Calculated properties

In4NP2As (C2, #5) was studied in r2SCAN, where its average volume per atom equals 23.3 A^3/atom.
Within HISS+SOC, Zn2In2GaGe (P1) (-1.6% biaxial strain in the (001) plane) is found to have a calculated band gap of 0.00 eV.